## ZnSe (space group F-43m), arsenic on the selenium sublattice at the Se-core 30° Shockley partial dislocation, Burgers vector 1/6⟨112⟩, line along ⟨110⟩, glide plane (111), lowest core structure found, one defect per 16.0 Å of line
r²SCAN results
remark: this method missed its lab check in Si; includes the potential of a charged line, which depends on the cell
defect–dislocation binding energy at EF = EV + 0.59 eV, positive for attraction: 1.50 eV
defect–dislocation binding energy at EF = EV + 1.77 eV, positive for attraction: -0.22 eV

## reaction Ru(CH3)Cp(CO)2* → Ru(CH3)(CO)2* + (Cp)* on Ru(0001) precovered with 7.5 CO per nm², 1.59 nm² cell
r²SCAN+rVV10//rev-vdW-DF2 results
remark: the same calculation in rev-vdW-DF2 missed its lab check on clean surfaces' barriers; the barrier may be too high, as the path starts above the reactants' lowest state; the path may rise further; only an estimate, as no saddle converged
energy barrier for the surface reaction from the adsorbed initial state: 1.24 eV
saddle-point energy with respect to the gaseous reactant: -1.73 eV

## MgSiO3 glass, reaction Si-O + HCl → Si-Cl + H-O of one molecule with one Si-O bond, at one 1.62 Å bond picked for a low product, with the attacked Si bonded to 4 O, and the leaving O to 1 Si and 2 Mg at angles of 93° and 145° to the bond
r²SCAN+rVV10 results
remark: this method missed its lab check on reaction energies; a learned potential made the glass; other bonds change too; the search is unsure in glasses with a metal; the molecule splits at another bond first
Gibbs energy of reaction ΔrG (25 °C, all partial pressures 1 bar): 0.78 eV
Gibbs energy of reaction ΔrG (400 °C, all partial pressures 1 bar): 1.39 eV
Gibbs energy of reaction ΔrG (900 °C, all partial pressures 1 bar): 2.18 eV

## wurtzite ZnO (space group P63mc), In on Zn's site next to Na on Zn's site, in its lowest form at each charge
HSE results
remark: not checked against measurements
relaxation volume in charge state 0: 11.8 Å³
dE_f/dε for biaxial strain in the (001) plane, tension positive, q = 0: -147 meV/%
dE_f/dε for uniaxial stress ∥ [100] (ε > 0 in tension, q = 0, min. over orientations): -42 meV/%
dE_f/dε for uniaxial stress ∥ [100] (ε > 0 in tension, q = 0, max. over orientations): -41 meV/%

## elementary step Al(C2H5)3* → Al(C2H5)2* + C2H5* on CoAl(110) (Al/Co termination) precovered with 4.4 C2H5 per nm², 0.91 nm² cell
RPBE//rev-vdW-DF2 results
remark: an adsorbed state may be short-lived; it may split as it lands; the layer rearranges into a higher form than its reference, and a lower one may exist; getting through the layer probably has a higher barrier; the reactant is unbound in this method, so this means little
energy barrier for the surface reaction from the adsorbed initial state: 1.89 eV

## pristine TiN(100) after an uptake of 5.6 Cl atoms nm⁻², recoil ejection of TiCl from the surface, kick along the outward normal to the group TiCl as a whole, which has 5 Ti-N bonds to the surface and whose Ti lies 2.25 Å below the highest atom, 0.71 nm² cell at 0 K, one trajectory after a recoil of 8.294 eV
r²SCAN molecular dynamics results
max atomic displacement (slab atoms, at the time of TiCl escape): 0.33 angstrom

## the reaction Sc(Me-amd)3* → Sc(Me-amd)2* + Me-amd* on Al/Sc-terminated Al3Sc(111) precovered with 10.3 Sc per nm², 2.03 nm² cell, Me-amd: N,N'-dimethylacetamidinate
rev-vdW-DF2 results
remark: the surface itself rearranges; the program warned about an electronic state
Sc–N distance in the transition state, breaking bond: 3.20 angstrom
ν_imag of the transition state (magnitude, slab frozen): 62 cm-1
net atomic Bader charges summed over the adsorbate in the transition state: -5.40 e
ZPE(TS) − ZPE(reactant state): -0.02 eV

## non-crystalline Ga-Zn oxide of metal composition Ga:Zn = 2:1, O atom (of a hydroxyl; neighbours Ga at 1.84 Å (which has 4 O), Ga at 1.92 Å (5 O); H at 0.993 Å; 0.99 Å from the defect) at interstitial H (charge +1; as a hydroxyl; nearest metals Ga at 2.3 Å, Ga at 2.4 Å, Ga at 2.6 Å, Ga at 3.3 Å and Ga at 3.3 Å)
r²SCAN with a full core hole results
remark: such values missed their lab check; a learned potential made the glass
change in oxygen K-edge X-ray absorption onset energy from that of the same atom without the defect: 1.14 eV
O K-edge XANES centroid shift (same atom, with defect minus without): 0.91 eV

## H-terminated Ge(001)-(2×1) except at the reaction site, reaction Br* + H* → HBr(g) (recombinative desorption) at neighbouring atoms of two dimers in one row (Ge-Br and Sn-H), 2.56 nm² cell
HSE06-D3(BJ)//r²SCAN+rVV10 with a ωB97M-V cluster correction results
remark: r2SCAN+rVV10 missed its lab check on barriers; the saddle may be that of another motion
activation barrier: 1.84 eV
reverse reaction barrier relative to the adsorbed product state: 0.01 eV
overall barrier height, largest energy difference between any state and a later, higher one, counting desorption: 2.26 eV

## amorphous In-Zn oxide (In:Zn = 2:1), metal atom (of those within 4 Å) whose 1s level changes most at interstitial H (charge +1)
LAK on r²SCAN geometries results
remark: such values missed their lab check; a learned potential made the glass; some sites aren't minima in HSE06; some sites include a lasting rearrangement of the glass
mean absolute ⁶⁷Zn quadrupolar coupling constant C_Q over 14 sites where that atom is Zn: 26.7 MHz
minimum absolute nuclear quadrupole coupling constant C_Q of zinc-67 among 14 sites where that atom is zinc: 12.0 MHz
upper end of the range of ⁶⁷Zn C_Q magnitudes across 14 sites occupied by zinc: 49.6 MHz
site-to-site variation in the absolute ⁶⁷Zn quadrupole coupling constant C_Q (1σ, 14 zinc sites): 10.5 MHz
magnitude of the ⁶⁷Zn quadrupole coupling constant C_Q (e²qQ/h), mean of 9 sites bonded to 4 O: 26.8 MHz
magnitude of the ⁶⁷Zn quadrupole coupling constant C_Q (e²qQ/h), mean of 4 sites bonded to 5 O: 20.8 MHz

## 4H-SiC (space group P63mc), complex of O at the C position and H at an interstitial site (O_{C}–H_{i}), on the quasi-cubic site of C, net spin 0 μB at charge +1 and 1 μB at charge 0, in a metastable form at charge +1
HSE results
(+/0) donor level above the valence band: 2.90 eV
(+/0) donor level below the conduction band: 0.24 eV

## metathesis reaction Ta(CH3)3Cl2 + Ga(CH3)3 → Ta(CH3)4Cl + Ga(CH3)2Cl in the gas phase
ωB97X-D3(BJ) results
ΔrS(298 K, 1 bar): 18.2 J/(mol K)
zero-point vibrational energy contribution to the heat of reaction: -1.3 kJ/mol